Computed values

| Crystal | Space group | Theory | Result |
|---|---|---|---|
| Ca2Ni4GeSb3 | No. 115 | r²SCAN | Fermi-level DOS projected onto Ca 3d orbitals (per eV per Ca atom) 0.30; Fermi-level DOS projected onto Ni 3d orbitals (per eV per Ni atom) 0.62; Fermi-level DOS projected onto Ge 4s orbitals (per eV per Ge atom) 0.10; Fermi-level DOS projected onto Ge 4p orbitals (per eV per Ge atom) 0.28; Fermi-level DOS projected onto Sb 5s orbitals (per eV per Sb atom) 0.040; Fermi-level DOS projected onto Sb 5p orbitals (per eV per Sb atom) 0.41 |
| BaIr4In2Sn4 | No. 121 | r2SCAN shifted to the HSE06 gap | long-wavelength refractive index 4.58; electronic part of the relative permittivity (εel) 20.9; refractive index at 589 nm 4.90; double refraction at long wavelengths 0.259; double refraction for 589 nm light 0.308; photon energy hν at the 1 per micron onset of direct absorption 0.64 eV |